DFT results

formula	symmetry	case	method	remark	result
alpha-aluminum(III) oxide	R3̄c, #167	C-on-O substitution complexed with a N-on-O substitution (CO–NO), charge +1, spin 1, about C1 symmetry, nucleus: Al with 5 O at 1.84 to 2.00 Å and 1 C at 2.14 Å, 2.14 Å from the atom with the most spin	HSE06	the ground state is unsure; the sign means little, as η is near 1	²⁷Al nuclear quadrupole coupling constant (NQCC) 2.96 MHz; η 0.97
wurtzite aluminium nitride	-	vacant Al site complexed with interstitial H (Va_Al–Hᵢ), charge -1, spin 1/2, about Cs symmetry, nucleus: Al with 4 N at 1.89 to 1.91 Å, 2.8 Å from the atom with the most spin	PBEsol on HSE06 geometries	-	²⁷Al nuclear quadrupole coupling constant (NQCC) 2.53 MHz; spin density integrated over the atom's Voronoi cell 0.000 electrons